First-principles data

Within r²SCAN, the (0001) surface plane of quartz (SiO2) [P3_221, No. 154] (7.3 Å slab) is found to have a surface energy of 2.59 J/m². As measured, SiO2 (quartz, P3121) has a mean surface energy of 0.78 J/m² (powder).
Within vdW-DF-C09, the (110) surface of NiCuZn2 [Pmmm] (4.2 Å film) (remark: doubtful: it includes the strain energy of another functional's geometry) is found to have a surface energy of 2.05 J/m².
Within GGA-PBE, TaWMo2Si8(010) [Cmm2, No. 35] (7.9 Å slab) (remark: doubtful: it includes the strain energy of another functional's geometry) is found to have a surface energy of 2.20 J/m².
Within GGA-PBE, CoAuSi2(010) [Pmc2_1, No. 26] (12.0 Å slab) is found to have a surface energy of 1.35 J/m².
Within PET-OMat-S (machine-learned potential), SiC(11-20) [P3m1, No. 156] (7.7 Å slab) is found to have a surface energy of 2.67 J/m². When SiC (hexagonal, P63mc) is measured, the mean surface energy is 3 J/m².
Within PET-OMAD-S (machine-learned potential), ZrPtGe2(100) [Pmn2_1, No. 31] (8.2 Å slab) is found to have a surface energy of 1.37 J/m².
CuPt-ordered In2PAs(11-20) (6.3 Å slab) was studied in PET-MAD-S 1.6 (machine-learned potential), where its surface energy equals 0.69 J/m².
Within GGA-PBE, PtCuAl4(110) [Cmme, No. 67] (4.4 Å slab) (remark: doubtful: it includes the strain energy of another functional's geometry) is found to have a surface energy of 1.17 J/m².
FeB4(010) [Pnnm, No. 58] (7.9 Å slab) was studied in GGA-PBEsol, where its surface energy equals 3.90 J/m².
Within GGA-PBEsol, the (100) surface of NiCu [C2/m] (4.0 Å film) is found to have a surface energy of 1.97 J/m².
Within r2SCAN+rVV10, PbSnSSe(11-20) [R3m, No. 160] (10.7 Å slab) is found to have a surface energy of 0.47 J/m².
Within LDA, beta-CoAl(110) (7.9 Å slab) is found to have a surface energy of 2.55 J/m².
Within r²SCAN, NiAs-type SnCu(10-10) (3.6 Å slab) is found to have a surface energy of 0.71 J/m².
Within GGA-PBEsol, CaF2-type CoSi2(110) (3.8 Å slab) is found to have a surface energy of 1.87 J/m².
Within GGA-PBE, OsRuAl4(110) [C2/m, No. 12] (5.9 Å slab) (remark: doubtful: it includes the strain energy of another functional's geometry) is found to have a surface energy of 2.30 J/m².
Within GGA-PBE, RuCoCuAl3(010) [Amm2, No. 38] (6.2 Å slab) is found to have a surface energy of 1.74 J/m².
The (010) surface of Pb6SSe5 [C2/m] (13.1 Å film) was studied in MACE-MPA-0 (machine-learned potential), where its surface energy equals 0.24 J/m².
GaAlN2(11-20) [P3m1, No. 156] (6.3 Å slab) was studied in GGA-PBE, where its surface energy equals 1.88 J/m².
Within GGA-PBEsol, alpha-Nb2C(100) [Pnma, No. 62] (5.4 Å slab) is found to have a surface energy of 3.38 J/m².
The (100) surface of KMgBi [P4/nmm] (9.7 Å film) was studied in BLYP, where its surface energy equals 0.31 J/m².
The (11-20) surface of InBNP [P3m1] (8.4 Å film) was studied in r²SCAN, where its surface energy equals 0.75 J/m².
TiTaNbMo3(010) [Cmm2, No. 35] (9.1 Å slab) was studied in GGA-PBE (remark: doubtful: it includes the strain energy of another functional's geometry), where its surface energy equals 2.44 J/m².
Within LDA, PbSn4Se5(100) [I4/mmm, No. 139] (6.5 Å slab) (remark: doubtful: it includes the strain energy of another functional's geometry) is found to have a surface energy of 0.62 J/m².
Within WC, the (11-20) surface of AgCu [R-3m] (8.3 Å film) (remark: doubtful: it includes the strain energy of another functional's geometry) is found to have a surface energy of 1.49 J/m².
ZrTi2N3(110) [I4/mmm, No. 139] (4.4 Å slab) was studied in LDA (remark: doubtful: it includes the strain energy of another functional's geometry), where its surface energy equals 1.80 J/m².
The (001) surface of rock-salt MnO [Fm-3m] (8.7 Å film) was studied in PET-OMat-S (machine-learned potential) (remark: not the ground state), where its surface energy equals 0.54 J/m².
The (110) surface of Heusler ZrCu2Al [Fm-3m] (8.7 Å film) was studied in GGA-PBEsol, where its surface energy equals 1.93 J/m².
Within r²SCAN, CoNiCu(100) [I4mm, No. 107] (6.2 Å slab) (remark: doubtful: it includes the strain energy of another functional's geometry) is found to have a surface energy of 2.31 J/m².
SrCaSbI(110) [P4/mmm, No. 123] (6.6 Å slab) was studied in r2SCAN+D3(BJ), where its surface energy equals 0.35 J/m².
CuO(101) [P4_2/mmc, No. 131] (7.7 Å slab) was studied in PET-MAD-S 1.6 (machine-learned potential), where its surface energy equals 0.80 J/m².
Within MACE-MPA-0 (machine-learned potential), TaNb2Al9(001) [Immm, No. 71] (17.2 Å slab) is found to have a surface energy of 1.99 J/m².
Within PET-MAD-S 1.6 (machine-learned potential), Ti2CN(110) [P4/mmm, No. 123] (4.2 Å slab) is found to have a surface energy of 1.80 J/m².